DFT results

t-ZrO2:Mg (P42/nmc) with 3.12% Mg on the cation sublattice and 1.56% charge-compensating V_O on the O sublattice, clamped to the polar phase's (001) plane at 0% biaxial strain, in its own lowest orientation, one quasi-random Zr31MgO63 cell by DFT-LDA (remark: not checked against measurements) → pseudocubic short-axis length 5.014 Å, intermediate pseudo-cubic cell parameter 5.019 Å, longest pseudocubic axis 5.203 Å
aqueous SiF3-SnH3 + HF2⁻ reaction (Si–Sn cleavage, SiGeSn cluster model), 3 further explicit waters, etchant at 1 mol/L, associative path by ωB97M-V/SMD//B3LYP-D4 (remark: this method missed its lab check) → electronic energy of the pre-reaction complex with respect to the separated reactants -31.6 kJ mol⁻¹, electronic energy of INT1 (adduct) relative to the isolated reactants -73.5 kJ mol⁻¹, electronic energy of the second transition state relative to the separated reactants (Si-F forms and H transfer) -63.6 kJ/mol, electronic energy of the adduct intermediate IM2 with respect to the separated reactants -93.3 kJ mol⁻¹, electronic energy of TS3 (Si-Sn bond cleavage) relative to the separated reactants -82.3 kJ mol⁻¹, electronic energy of the third intermediate relative to the separated reactants (with the bond broken and a new group on the center) -92.7 kJ/mol
first transition state in the aqueous oxidation of the Si-Si bond of SiF-Si across the dimer of a nine-atom cage cut from Si(100) and capped with H (a cluster model of silicon) by peracetic acid, 3 further explicit waters, etchant at 1 mol/L, multistep oxidation; at this point: Si-O forms and H transfer by B3LYP-D4/C-PCM → distance between the central Si and the leaving Si 2.392 Å, imag. freq. (abs. value) 297 cm^-1, r(Si–O, forming) 2.121 Å, ∠(incoming group···central atom–leaving group) 79 °
[Ce(C6H4O2)(OH)(H2O)4](aq), distorted pentagonal bipyramidal, doublet, ligand bound by 2 phenolic O; ligand, in any protonation state: catecholate by ωB97M-V/SMD//B3LYP-D4 with no outer waters → partial charge on Ce from IAO population analysis 1.38 e, intrinsic atomic orbital charge on the catecholate ligand -1.29 e, mean IAO charge of the aqua ligands 0.11 e, intrinsic atomic orbital (IAO) charge of the hydroxo ligand -0.54 e, q_IAO(most positive H) 0.426 e, unpaired spin population on the Ce atom 1.01
N at the asymmetric 104° grain boundary (2 -3 5)/(-1 0 -1) in MnP-type NiSi, lowest arrangement found, 3.16 solute atoms per nm² by r2SCAN + Landauer transport (remark: this method missed its lab check on pure metals' clean boundaries; the solute changed the boundary's structure; a lower structure may exist; may depend on the cell's size; may not be converged) → impurity-induced excess boundary resistance (resistance × area) 0.49 fΩ m², AR 2.42 fΩ m², mean electron reflection probability for incidence from the (2 -3 5) grain 57.7 %, mean electron reflection probability for incidence from the (-1 0 -1) grain 60.8 %, specific Landauer conductance (per unit area) 0.2445 ×10¹⁵ S/m²
anatase titanium dioxide, substitutional boron on the titanium site by r²SCAN (remark: this charge state isn't settled) → r_min(B–O), charge state q = +3 1.41 Å, distance of the B atom from the lattice site, charge +3 0.96 Å, r_min(B–O), charge state q = +2 1.40 Å, distance of the B atom from the lattice site, charge +2 1.01 Å, r_min(B–O), charge state q = -1 1.37 Å, distance of the B atom from the lattice site, charge -1 1.12 Å
amorphous indium gallium zinc oxide (In:Ga:Zn = 2:2:1 in atomic ratio) with interstitial hydrogen, 168-atom sample no. 2, Fermi level at the conduction band minimum, against ½H2 by HSE06 (relaxed in HSE06) (remark: a learned potential made the glass; not checked against measurements) → site-minimum formation energy, charge +1 -1.32 eV, E_form at the most stable site (q = -1, hydride only for q = -1) 0.18 eV, defect formation energy at the lowest-energy site (q = -1, OH beside two trapped electrons) -0.10 eV
Langmuir–Hinshelwood reaction PtF6* + SiH3* → PtF5* + SiH3F* on the Si termination of PtSi(011) (axis convention b < a < c) by RPBE//rev-vdW-DF2 (remark: this method puts whole depositions too far uphill) → reaction energy at infinite separation of the adsorbed species -0.93 eV
one Hf atom on free-standing monolayer 1H-WS2 with two neighbouring empty S columns by r2SCAN+rVV10 (remark: this method missed its lab check) → maximum binding energy over all sites, relative to the free atom (positive = bound) 6.61 eV, ETS (through-sheet penetration, free atom = 0) -3.30 eV, adsorption energy at the most stable site relative to bulk Hf, negative if more stable than the bulk 0.08 eV, energy at the through-sheet saddle point with respect to bulk hafnium 3.39 eV, ΔE_min (ref. adatom on pristine sheet) -4.44 eV, transition-state energy of through-layer migration, adatom on the pristine layer as reference -1.13 eV
the gas-phase reaction AlH2(NEtMe) → AlH(NEtMe) + H by CCSD(T)//PBE0-D3(BJ) (remark: not checked against measurements) → bond dissociation enthalpy at 298 K 360.4 kJ mol⁻¹
β-Ga2O3 (space group C2/m), interstitial C, charge +2, atom: C with 2 O at 1.27 to 1.31 Å and 1 Ga at 1.96 Å, part of the defect by HSE06 ΔSCF on r2SCAN geometries (remark: such values missed their lab check) → C 1s core-level binding energy shift relative to interstitial C in charge state +4 -3.44 eV
BOC(CF3)(CHC(CF3)(O)) on Ru(0001) by optB88-vdW//rev-vdW-DF2 (remark: the same calculation in rev-vdW-DF2 missed its lab check) → formation energy relative to BH3(g), H2O(g), CH4(g), HF(g) and H2(g) 5.85 eV
Li atom dissolved interstitially in amorphous Ta4N5, relaxed from the largest voids, mean over sites by RPBE on r2SCAN geometries (remark: not checked against measurements; a learned potential made the glass; the glass settled further at some sites) → formation energy in the Li-rich limit (bulk Li reference) -0.79 eV
[Hf(C2H4NO2)(OH)3(H2O)2](aq), distorted pentagonal bipyramidal, singlet, ligand bound by 1 O on N and 1 carbonyl O, protonated at amide N; ligand, in any protonation state: acetohydroxamate by B3LYP-D4/C-PCM with no outer waters → d(O–H) of the most positively charged hydrogen 0.971 Å, zero point energy EZP 403.6 kJ mol⁻¹, ligancy of Hf 7
bare W(110), MoF6 adsorbed on a full inhibitor layer of trimethoxy(propyl)silane (bound by Si(nPr)(OMe)3 → SiC5H13O2* + CH2O* + ½ H2; 2.0 per nm²), less one molecule per cell,, 1.48 nm² cell by optB88-vdW//r2SCAN+rVV10 (remark: not checked against measurements; the reference layer relaxed to a lower form) → non-dissociative adsorption energy (negative if bound) -3.62 eV
SiH(NMe2)3 adsorbed on α-cristobalite SiO2(101) with 4.9 Si-CH3 per nm², coverage 0.61 per nm², intact by r2SCAN+rVV10 → closest nonbonded contact between adsorbate Si and surface H 2.94 Å